Within r²SCAN+rVV10, zircon-type holmium(III) phosphate is found to have a frequency of the highest optical mode at Γ with LO–TO splitting of 1194 cm^-1.

RbFeMo2O8 (P-3m1) was studied in revPBE+D3 (remark: D3 may have made this false), where its frequency of the highest optical mode at Γ with LO–TO splitting equals 931 cm^-1.

titanium(III) nitride was studied in B3LYP (remark: the same as without the splitting, since it is a metal in B3LYP), where its frequency of the highest optical mode at Γ with LO–TO splitting equals 509 cm^-1.

Within HSE06, cadmium(II) telluride is found to have a frequency of the highest optical mode at Γ with LO–TO splitting of 163 cm^-1 and an ω_LO(Γ) of 163 cm^-1. Measurements on it find a zone-centre LO phonon of 169 cm⁻¹ (cubic, 298 K, Raman scattering).

zinc-blende copper monochloride was studied in PBE+D3, where its frequency of the highest optical mode at Γ with LO–TO splitting equals 196 cm^-1 and its ω_LO(Γ) equals 196 cm^-1. In experiments on it, the zone-centre LO phonon is 25.9 meV, or 209 cm⁻¹.

Within vdW-DF2, delafossite copper(I) ferrite (remark: the same as without the splitting, since it is a metal in vdW-DF2) is found to have a frequency of the highest optical mode at Γ with LO–TO splitting of 587 cm^-1.

Within PBEsol, harmonic, on the crystal relaxed again in that, kyawthuite (BiSbO4) (C2/c) is found to have a frequency of the highest optical mode at Γ with LO–TO splitting of 734 cm^-1.

pyrochlore LHO (Fd-3m, no. 227) was studied in r2SCAN, where its frequency of the highest optical mode at Γ with LO–TO splitting equals 756 cm^-1.

Within r2SCAN, fluorite CdF2 (Fm-3m) is found to have a frequency of the highest optical mode at Γ with LO–TO splitting of 387 cm^-1 and an ω_LO(Γ) of 387 cm^-1. Experimentally, it has a zone-centre LO phonon of 381 cm⁻¹ (fluorite, far-IR reflectance).

Within LDA, orthoferrite YFO (remark: the same as without the splitting, since it is a metal in LDA) is found to have a frequency of the highest optical mode at Γ with LO–TO splitting of 632 cm^-1.

Within revPBE+D3, 2H-stannic sulfide (P-3m1, no. 164) is found to have a frequency of the highest optical mode at Γ with LO–TO splitting of 352 cm^-1.

Within BLYP, pyrochlore neodymium zirconium oxide is found to have a frequency of the highest optical mode at Γ with LO–TO splitting of 713 cm^-1.

tetragonal zirconium silicon sulfide (P4/nmm, no. 129) was studied in LAK (remark: the same as without the splitting, since it is a metal in LAK), where its frequency of the highest optical mode at Γ with LO–TO splitting equals 344 cm^-1.

Within B3LYP, orthorhombic cesium sulphate is found to have a frequency of the highest optical mode at Γ with LO–TO splitting of 1143 cm^-1.

hexagonal beryllium (P63/mmc, no. 194) was studied in vdW-DF2 (remark: the same as without the splitting, since it has no polar mode), where its frequency of the highest optical mode at Γ with LO–TO splitting equals 693 cm^-1.

Within vdW-DF3-opt2, Ti3AlC2 (P63/mmc) (remark: the same as without the splitting, since it is a metal in vdW-DF3-opt2) is found to have a frequency of the highest optical mode at Γ with LO–TO splitting of 665 cm^-1.

Within PBE+D3, zinc monoxide is found to have a frequency of the highest optical mode at Γ with LO–TO splitting of 534 cm^-1. Experiment gives it a zone-centre LO phonon of 574 cm⁻¹ (wurtzite, A1, bulk sample, Raman spectroscopy).

ZrSnS3 (Pnma) was studied in r²SCAN+rVV10, harmonic, where its frequency of the highest optical mode at Γ with LO–TO splitting equals 339 cm^-1.

Within rVV10, rock-salt europium sulphide (remark: the same as without the splitting, since it is a metal in rVV10) is found to have a frequency of the highest optical mode at Γ with LO–TO splitting of 207 cm^-1. As measured, EuS (Fm-3m) has a zone-centre LO phonon of 266.5 cm⁻¹ (cubic, IR measurement).

Within optB86b-vdW, chalcopyrite copper iron disulfide (remark: the same as without the splitting, since it is a metal in optB86b-vdW) is found to have a frequency of the highest optical mode at Γ with LO–TO splitting of 371 cm^-1.

scheelite-type BaMoO4 (I41/a) was studied in r2SCAN, where its frequency of the highest optical mode at Γ with LO–TO splitting equals 914 cm^-1.

cubic gallium mononitride was studied in revPBE, where its frequency of the highest optical mode at Γ with LO–TO splitting equals 681 cm^-1 and its ω_LO(Γ) equals 681 cm^-1. Experiment gives it a zone-centre LO phonon of 741 cm⁻¹ (zincblende, 300 K, Raman scattering).

cubic rubidium cobalt trifluoride (Pm-3m, no. 221) was studied in PBEsol, where its frequency of the highest optical mode at Γ with LO–TO splitting equals 446 cm^-1.

Within RPBE, zircon-type LuVO4 (I41/amd) is found to have a frequency of the highest optical mode at Γ with LO–TO splitting of 911 cm^-1.

Within LDA, cubic potassium iodide (Fm-3m, no. 225) is found to have a frequency of the highest optical mode at Γ with LO–TO splitting of 146 cm^-1 and an ω_LO(Γ) of 146 cm^-1. When KI (Fm-3m) is measured, the zone-centre LO phonon is 139 cm⁻¹ (cubic).

zinc-blende InP (F-43m) was studied in PBE+D3, where its frequency of the highest optical mode at Γ with LO–TO splitting equals 333 cm^-1 and its ω_LO(Γ) equals 333 cm^-1. Measurements on it find a zone-centre LO phonon of 345 cm⁻¹ (bulk reference value).

orthorhombic lithium metagermanate (Cmc21, no. 36) was studied in revPBE, where its frequency of the highest optical mode at Γ with LO–TO splitting equals 839 cm^-1.

rock-salt RbBr (Fm-3m) was studied in revPBE+D3, where its frequency of the highest optical mode at Γ with LO–TO splitting equals 122 cm^-1 and its ω_LO(Γ) equals 122 cm^-1. Measurements on RbBr (Fm-3m) find a zone-centre LO phonon of 129 cm⁻¹.

YBCO (Ba2YCu3O7) was studied in r²SCAN+U, harmonic (remark: the same as without the splitting, since it is a metal in r²SCAN+U), where its frequency of the highest optical mode at Γ with LO–TO splitting equals 585 cm^-1.

Within SCAN, orthorhombic tungsten(IV) telluride (remark: the same as without the splitting, since it is a metal in SCAN) is found to have a frequency of the highest optical mode at Γ with LO–TO splitting of 242 cm^-1.

aluminium arsenide was studied in B3LYP, where its frequency of the highest optical mode at Γ with LO–TO splitting equals 393 cm^-1 and its ω_LO(Γ) equals 393 cm^-1. When it is measured, the zone-centre LO phonon is 404 cm⁻¹ (300 K).

rock-salt rubidium iodide (Fm-3m, no. 225) was studied in r²SCAN+D3, where its frequency of the highest optical mode at Γ with LO–TO splitting equals 105 cm^-1 and its ω_LO(Γ) equals 105 cm^-1. When it is measured, the zone-centre LO phonon is 105 cm⁻¹ (NaCl structure, 80 K, inelastic neutron scattering).